Simulation summary

Compound & Symmetry & System & Functional & Remark & Result & measured \\
\hline
Al7BN8 & Cm & Y on Al's site, an ordered alloy, on the 4b site with 4 N neighbours at a mean 1.90 Å & G0W0 from r²SCAN + r²SCAN relaxation energies & the carriers may be the host's own; a charge may not be stable; less sure for a partly filled d or f shell; the host's gap may be too narrow; not converged with the cell's size; not checked against measurements & acceptor ionization energy (0/1-) 5.04 eV; double acceptor level (1-/2-) above E$_v$ 4.87 eV & - \\
monoclinic hafnium(IV) oxide & - & H–H complex (H$_{i}$–H$_{i}$), net spin 1 μB at charge -1 and 0 μB at charge -2, in a metastable form at charge -2 & HSE06 hybrid DFT & one charge is never the lowest (negative U); the pair isn't bound at some charges & double acceptor level (1-/2-) above E$_v$ 3.81 eV; double acceptor level (1-/2-) below E$_c$ 1.91 eV & - \\
single Si atom adsorbed on a suspended 2H-WSe$_2$ monolayer & - & - & rev-vdW-DF2 & such values missed their lab check & acceptor ionization energy (0/1-) 1.79 eV; acceptor level (0/1-) below E$_c$ -0.19 eV; Fermi-level position of the 0/-1 charge-state transition, with the vacuum level as zero -3.52 eV & - \\
4H-carborundum & - & Au replacing Si, on the hexagonal site of Si, net spin 2 μB at charge +1 and 3 μB at charge 0 & r2SCAN meta-GGA & this method missed its lab check & donor level (1+/0) above E$_v$ 0.27 eV; donor ionization energy (1+/0) 2.34 eV & - \\
ferroelectric LiNbO3 & R3c & Na on Nb's site & HSE06 hybrid DFT & not converged with the cell's size; the carriers may be the host's own; a charge may not be stable; the host's gap is unsure & transition level (4+/3+) above E$_v$ 0.88 eV; transition level (4+/3+) below E$_c$ 4.35 eV & - \\
wurtzite ZnO & P63mc & Be on Zn's site & DD-RSH-CAM & the host's gap may be too wide & transition level (2+/0) above E$_v$ 0.54 eV; transition level (2+/0) below E$_c$ 3.40 eV & - \\
beta-Si3N4 & P63/m & Mg on Si's site next to O on N's site, in its lowest form at each charge & r2SCAN meta-GGA & one charge would lose its carrier to a band; not checked against measurements & donor level (1+/0) above E$_v$ -0.16 eV; dε(+1/0)/dP, referenced to the VBM -1 meV/GPa; pressure dependence of the (+1/0) level depth below E$_C$, d(E$_C$ − E$_T$)/dP 15 meV/GPa & - \\
zinc interstitial in methylated silica glass (SiCOH) with two methyls per three silicon atoms & - & mean over cells' lowest sites & DD-PBE0 on r²SCAN geometries & not checked against measurements; the glass is a bond-switching model & transition level (2+/0) above E$_v$ 4.60 eV & - \\
normal spinel magnesium aluminium oxide & - & Li replacing Mg & DD-RSH-CAM & a lower state may be missing; the carriers may be the host's own; a charge may not be stable; the host's gap may be too wide; this method missed its lab check & donor level (1+/0) above E$_v$ 1.30 eV; donor ionization energy (1+/0) 7.93 eV & - \\
freestanding 1T-HfSe$_2$ monolayer with one Hf vacancy & - & - & r²SCAN+rVV10 + spin-orbit coupling & one charge is never the lowest in HSE06 (negative U); such values missed their lab check & acceptor ionization energy (0/1-) 0.56 eV; acceptor level (0/1-) below E$_c$ 0.23 eV; Fermi-level position of the 0/-1 charge-state transition, with the vacuum level as zero -5.16 eV; double acceptor level (1-/2-) above E$_v$ 0.48 eV; double acceptor level (1-/2-) below E$_c$ 0.30 eV; Fermi-level position of the -1/-2 charge-state transition, with the vacuum level as zero -5.24 eV & - \\
alpha-aluminum(III) oxide & R$\bar{3}$c & Al-site vacancy, net spin 2 μB at charge +1 and 3 μB at charge 0, in a metastable form at charge +1 & HSE06 hybrid DFT & may be a broken-symmetry spin state; the spin is unsure & donor level (1+/0) above E$_v$ 0.95 eV; donor ionization energy (1+/0) 7.16 eV & - \\
rutile GeO2 & P42/mnm & As on Ge's site next to a vacancy of Ge, in its lowest form at each charge & HSE06 hybrid DFT & not checked against measurements & triple acceptor level (2-/3-) above E$_v$ 1.76 eV; dε(-2/-3)/dP, referenced to the VBM 9 meV/GPa; pressure dependence of the (-2/-3) level depth below E$_C$, d(E$_C$ − E$_T$)/dP 43 meV/GPa & - \\
wurtzite cadmium(II) selenide & - & Na replacing Cd & r²SCAN+rVV10 with HSE06 band edges + a hydrogenic model with r²SCAN's band mass & spin-orbit coupling matters here, and is left out; this method missed its lab check & acceptor ionization energy (0/1-) 0.10 eV; acceptor level (0/1-) below E$_c$ 1.49 eV & CdSe (P63mc): defect level above the valence band 0.109 eV (for Na, acceptor) \\
yttrium aluminum garnet (Y$_3$Al$_5$O$_{12}$) & - & interstitial As atom & HSE06 hybrid DFT & a lower state may be missing; the host's gap may be too narrow; this method missed its lab check & transition level (3+/1+) above E$_v$ 3.53 eV; transition level (3+/1+) below E$_c$ 2.76 eV; transition level (1+/1-) above E$_v$ 4.44 eV; transition level (1+/1-) below E$_c$ 1.85 eV & - \\
zinc-blende GeSi & F$\bar{4}$3m & Ge-site vacancy, an ordered alloy, net spin 1 μB at charge -1 and 2 μB at charge -2 & DD-r²SCAN & the same atoms are lower as another defect; the spin is unsure & double acceptor level (1-/2-) above E$_v$ 0.78 eV; double acceptor level (1-/2-) below E$_c$ 0.32 eV & - \\
c-boron nitride & - & Mn replacing B, in its lowest form at each charge & r2SCAN meta-GGA & the spin is unsure; not checked against measurements & acceptor ionization energy (0/1-) 2.57 eV; dε(0/-1)/dP, referenced to the VBM 9 meV/GPa; pressure dependence of the (0/-1) level depth below E$_C$, d(E$_C$ − E$_T$)/dP -5 meV/GPa & - \\
free-standing GaS monolayer with H at the S site & - & - & rev-vdW-DF2 & such values missed their lab check & donor level (1+/0) above E$_v$ 1.13 eV; donor ionization energy (1+/0) 1.30 eV; Fermi-level position of the +1/0 charge-state transition, with the vacuum level as zero -5.32 eV; acceptor ionization energy (0/1-) 1.45 eV; acceptor level (0/1-) below E$_c$ 0.98 eV; Fermi-level position of the 0/-1 charge-state transition, with the vacuum level as zero -5.00 eV & - \\
PbZrO3 & Pbam & Au on Zr's site & r²SCAN with HSE06 band edges & spin-orbit coupling matters here, and is left out; less sure for a partly filled d or f shell; the host's gap is unsure & transition level (1+/1-) above E$_v$ 1.21 eV; transition level (1+/1-) below E$_c$ 2.65 eV; transition level (1-/3-) above E$_v$ 1.34 eV; transition level (1-/3-) below E$_c$ 2.51 eV & - \\
Cu2O & Pn-3m & Zn on Cu's site, in its lowest form at each charge & HSEsol & not checked against measurements & acceptor ionization energy (0/1-) 2.01 eV; dε(0/-1)/dP, referenced to the VBM -1 meV/GPa; pressure dependence of the (0/-1) level depth below E$_C$, d(E$_C$ − E$_T$)/dP 24 meV/GPa & - \\
B-ditantalum pentoxide & - & Re replacing Ta & HSE06 hybrid DFT & spin-orbit coupling matters here, and is left out; less sure for a partly filled d or f shell; a charge may not be stable; the host's gap is unsure & donor level (1+/0) above E$_v$ 2.82 eV; donor ionization energy (1+/0) 1.94 eV; acceptor ionization energy (0/1-) 3.05 eV; acceptor level (0/1-) below E$_c$ 1.71 eV; triple acceptor level (2-/3-) above E$_v$ 4.59 eV; triple acceptor level (2-/3-) below E$_c$ 0.17 eV & - \\
c-elemental silicon & - & substitutional Co dopant, net spin 1 μB at charge 0 and 2 μB at charge -1 & r2SCAN meta-GGA & may be a broken-symmetry spin state; this method missed its lab check & acceptor ionization energy (0/1-) 0.49 eV; acceptor level (0/1-) below E$_c$ 0.28 eV & Si (Fd-3m): defect level above the valence band 0.39 eV (for Co, acceptor), defect level below the conduction band 0.53 eV (for Co, acceptor, Hall) \\
wurtzite gallium mononitride & P6$_3$mc & Pb replacing Ga, net spin 1 μB at charge 0 and 0 μB at charge -1 & r2SCAN meta-GGA & one charge would lose its carrier to a band; this method missed its lab check & acceptor ionization energy (0/1-) 2.50 eV; acceptor level (0/1-) below E$_c$ -0.14 eV & - \\
rutile SnO2 & P42/mnm & Ti on Sn's site, in its lowest form at each charge & DD-r²SCAN & not checked against measurements & donor level (1+/0) above E$_v$ 0.87 eV; dε(+1/0)/dP, referenced to the VBM -10 meV/GPa; pressure dependence of the (+1/0) level depth below E$_C$, d(E$_C$ − E$_T$)/dP 64 meV/GPa & - \\
cristobalite-like germanium(IV) selenide & I$\bar{4}$2d & C replacing Se & r²SCAN+rVV10 with HSE06 band edges & - & acceptor ionization energy (0/1-) 0.75 eV; acceptor level (0/1-) below E$_c$ 1.62 eV; double acceptor level (1-/2-) above E$_v$ 1.48 eV; double acceptor level (1-/2-) below E$_c$ 0.89 eV & - \\
2H-moly disulfide & - & interstitial K atom & DD-RSH-CAM + a hydrogenic model with r²SCAN's band mass & a lower state may be missing; this method missed its lab check & donor level (1+/0) above E$_v$ 1.38 eV; donor ionization energy (1+/0) 0.09 eV & - \\
α-quartz silicon(IV) oxide & P3$_2$21 & interstitial H atom & HSE06 hybrid DFT & the host's gap may be too narrow & transition level (1+/1-) above E$_v$ 5.14 eV; transition level (1+/1-) below E$_c$ 2.68 eV & - \\
intralayer Ga interstitial in free-standing monolayer GaTe & - & - & r²SCAN+rVV10 & the same atoms are lower as another defect; one charge is never the lowest in HSE06 (negative U); such values missed their lab check & donor level (1+/0) above E$_v$ 1.21 eV; donor ionization energy (1+/0) 0.64 eV; Fermi-level position of the +1/0 charge-state transition, with the vacuum level as zero -4.33 eV; acceptor ionization energy (0/1-) 1.21 eV; acceptor level (0/1-) below E$_c$ 0.63 eV; Fermi-level position of the 0/-1 charge-state transition, with the vacuum level as zero -4.32 eV & - \\
baddeleyite (zirconium(IV) oxide) & - & S replacing O, on the O site with 3 Zr neighbours at a mean 2.09 Å, net spin 0 μB at charge 0 and 1 μB at charge -1 & DD-r²SCAN & - & acceptor ionization energy (0/1-) 5.54 eV; acceptor level (0/1-) below E$_c$ 0.47 eV & - \\
Tl atom inserted into amorphous Si$_3$N$_4$ & - & mean over cells' lowest sites & PBEsol on r²SCAN geometries & not checked against measurements; a learned potential made the glass; the guest binds to a flaw of the glass in some cells; charge or spin leaves the guest in some cells; inside a band & transition level (3+/1+) above E$_v$ -0.33 eV & - \\
P replacing one Se atom in isolated 1L puckered GeSe & - & - & rev-vdW-DF2 & a carrier spreads over the cell; such values missed their lab check & acceptor ionization energy (0/1-) 0.37 eV; acceptor level (0/1-) below E$_c$ 0.82 eV; Fermi-level position of the 0/-1 charge-state transition, with the vacuum level as zero -4.34 eV & - \\
vanadium on W's site beside a vacancy of S in free-standing monolayer 2H-WS$_2$ & - & - & dielectric-dependent range-separated hybrid r²SCAN & such values missed their lab check & double acceptor level (1-/2-) above E$_v$ 3.01 eV; double acceptor level (1-/2-) below E$_c$ -0.09 eV; Fermi-level position of the -1/-2 charge-state transition, with the vacuum level as zero -3.42 eV & - \\
wurtzite CdS & P63mc & Sn on Cd's site & DD-RSH-CAM & a charge may not be stable & double donor level (2+/1+) above E$_v$ 1.91 eV; double donor level (2+/1+) below E$_c$ 0.90 eV; donor level (1+/0) above E$_v$ 1.99 eV; donor ionization energy (1+/0) 0.82 eV & - \\